Al1 F9 Y2 (space group P-3m1, #164), conduction electrons by r2SCAN + SOC → Seebeck coefficient S at T = 900 K and doping concentration 1e+18 cm⁻³ -582 uV/K, Seebeck coefficient S at T = 900 K and doping concentration 1e+19 cm⁻³ -384 uV/K, Seebeck coefficient S at T = 900 K and doping concentration 1e+20 cm⁻³ -196 uV/K, Seebeck coefficient S at T = 900 K and doping concentration 1e+21 cm⁻³ -44 uV/K
Ca2YNbO6 (space group P21/c), electrons by r2SCAN + SOC → Seebeck coefficient S at T = 900 K and doping concentration 1e+18 cm⁻³ -778 uV/K, Seebeck coefficient S at T = 900 K and doping concentration 1e+19 cm⁻³ -580 uV/K, Seebeck coefficient S at T = 900 K and doping concentration 1e+20 cm⁻³ -384 uV/K, Seebeck coefficient S at T = 900 K and doping concentration 1e+21 cm⁻³ -197 uV/K
cobalt oxyhydroxide (space group R-3m, #166), positive charge carriers (holes) by HSE06 + SOC → Seebeck coefficient S at T = 900 K and doping concentration 1e+18 cm⁻³ 860 uV/K, Seebeck coefficient S at T = 900 K and doping concentration 1e+19 cm⁻³ 662 uV/K, Seebeck coefficient S at T = 900 K and doping concentration 1e+20 cm⁻³ 463 uV/K, Seebeck coefficient S at T = 900 K and doping concentration 1e+21 cm⁻³ 267 uV/K
ordered Ba0.5Sr0.5ZnF4 (space group I-4, #82), conduction electrons by r2SCAN + SOC → Seebeck coefficient S at T = 900 K and doping concentration 1e+18 cm⁻³ -563 uV/K, Seebeck coefficient S at T = 900 K and doping concentration 1e+19 cm⁻³ -366 uV/K, Seebeck coefficient S at T = 900 K and doping concentration 1e+20 cm⁻³ -179 uV/K
A-type lanthanum oxide, positive charge carriers (holes) by r2SCAN + SOC → Seebeck coefficient S at T = 900 K and doping concentration 1e+18 cm⁻³ 878 uV/K, Seebeck coefficient S at T = 900 K and doping concentration 1e+19 cm⁻³ 680 uV/K, Seebeck coefficient S at T = 900 K and doping concentration 1e+20 cm⁻³ 482 uV/K, Seebeck coefficient S at T = 900 K and doping concentration 1e+21 cm⁻³ 285 uV/K
Bi2 Ca2 O1 Sr2 (space group I4/mmm, #139), positive charge carriers (holes) by HSE06 + SOC → Seebeck coefficient S at T = 900 K and doping concentration 1e+18 cm⁻³ 469 uV/K, Seebeck coefficient S at T = 900 K and doping concentration 1e+19 cm⁻³ 342 uV/K, Seebeck coefficient S at T = 900 K and doping concentration 1e+20 cm⁻³ 163 uV/K
Ca1 O6 Pt1 Sr3 (space group R-3c, #167), positive charge carriers (holes) by r2SCAN + SOC (remark: The holes are so heavy that they may hop rather than move in bands, which the calculation assumes) → Seebeck coefficient S at T = 900 K and doping concentration 1e+18 cm⁻³ 801 uV/K, Seebeck coefficient S at T = 900 K and doping concentration 1e+19 cm⁻³ 603 uV/K, Seebeck coefficient S at T = 900 K and doping concentration 1e+20 cm⁻³ 404 uV/K, Seebeck coefficient S at T = 900 K and doping concentration 1e+21 cm⁻³ 202 uV/K
B1 Ba1 Bi1 O4 (space group Pnma, #62), conduction electrons by r2SCAN + SOC → Seebeck coefficient S at T = 900 K and doping concentration 1e+18 cm⁻³ -767 uV/K, Seebeck coefficient S at T = 900 K and doping concentration 1e+19 cm⁻³ -569 uV/K, Seebeck coefficient S at T = 900 K and doping concentration 1e+20 cm⁻³ -372 uV/K, Seebeck coefficient S at T = 900 K and doping concentration 1e+21 cm⁻³ -183 uV/K
O13 P4 Y2 (space group C222_1, #20), conduction electrons by r2SCAN + SOC → Seebeck coefficient S at T = 900 K and doping concentration 1e+18 cm⁻³ -563 uV/K, Seebeck coefficient S at T = 900 K and doping concentration 1e+19 cm⁻³ -366 uV/K, Seebeck coefficient S at T = 900 K and doping concentration 1e+20 cm⁻³ -178 uV/K, Seebeck coefficient S at T = 900 K and doping concentration 1e+21 cm⁻³ -40 uV/K
Cu3 Se2 Ta1 Te2 (space group Cmm2, #35), positive charge carriers (holes) by r2SCAN + SOC → Seebeck coefficient S at T = 900 K and doping concentration 1e+18 cm⁻³ 621 uV/K, Seebeck coefficient S at T = 900 K and doping concentration 1e+19 cm⁻³ 429 uV/K, Seebeck coefficient S at T = 900 K and doping concentration 1e+20 cm⁻³ 254 uV/K, Seebeck coefficient S at T = 900 K and doping concentration 1e+21 cm⁻³ 141 uV/K
B3 Ca1 Ga1 O7 (space group Cmme, #67), conduction electrons by HSE06 + SOC → Seebeck coefficient S at T = 900 K and doping concentration 1e+18 cm⁻³ -570 uV/K, Seebeck coefficient S at T = 900 K and doping concentration 1e+19 cm⁻³ -373 uV/K, Seebeck coefficient S at T = 900 K and doping concentration 1e+20 cm⁻³ -186 uV/K
Cu1 Hf1 Se3 Tl1 (space group Cmcm, #63), positive charge carriers (holes) by HSE06 + SOC → Seebeck coefficient S at T = 900 K and doping concentration 1e+18 cm⁻³ 594 uV/K, Seebeck coefficient S at T = 900 K and doping concentration 1e+19 cm⁻³ 414 uV/K, Seebeck coefficient S at T = 900 K and doping concentration 1e+20 cm⁻³ 221 uV/K, Seebeck coefficient S at T = 900 K and doping concentration 1e+21 cm⁻³ 82 uV/K
La2 O4 Sr1 (space group Fd-3m, #227), conduction electrons by r2SCAN + SOC → Seebeck coefficient S at T = 900 K and doping concentration 1e+18 cm⁻³ -648 uV/K, Seebeck coefficient S at T = 900 K and doping concentration 1e+19 cm⁻³ -452 uV/K, Seebeck coefficient S at T = 900 K and doping concentration 1e+20 cm⁻³ -269 uV/K, Seebeck coefficient S at T = 900 K and doping concentration 1e+21 cm⁻³ -123 uV/K
Li4WO5 (space group P-1), holes by HSE06 + SOC → Seebeck coefficient S at T = 900 K and doping concentration 1e+18 cm⁻³ 862 uV/K, Seebeck coefficient S at T = 900 K and doping concentration 1e+19 cm⁻³ 664 uV/K, Seebeck coefficient S at T = 900 K and doping concentration 1e+20 cm⁻³ 466 uV/K, Seebeck coefficient S at T = 900 K and doping concentration 1e+21 cm⁻³ 268 uV/K
Cu2HgGeTe2Se2 (space group C2), holes by r2SCAN + SOC (remark: The undoped crystal's own electrons and holes change the coefficient by 10 μV/K or more up to 10¹⁹ per cm³ at 300 K, up to 10²⁰ at 600 K and up to 10²⁰ at 900 K, and the second set's often at heavier doping and lower temperature too. Those values, of which some even have their sign reversed, hang on the overlap, and on giving electrons and holes the same relaxation time. r2SCAN can close a real gap. HSE06 gives these bands a gap of 0.34 eV) → Seebeck coefficient S at T = 900 K and doping concentration 1e+18 cm⁻³ -61 uV/K, Seebeck coefficient S at T = 900 K and doping concentration 1e+19 cm⁻³ -49 uV/K, Seebeck coefficient S at T = 900 K and doping concentration 1e+20 cm⁻³ 76 uV/K, Seebeck coefficient S at T = 900 K and doping concentration 1e+21 cm⁻³ 123 uV/K
Ag1 Cu1 In2 S4 (space group I-42m, #121), conduction electrons by HSE06 + SOC → Seebeck coefficient S at T = 900 K and doping concentration 1e+18 cm⁻³ -402 uV/K, Seebeck coefficient S at T = 900 K and doping concentration 1e+19 cm⁻³ -215 uV/K, Seebeck coefficient S at T = 900 K and doping concentration 1e+20 cm⁻³ -80 uV/K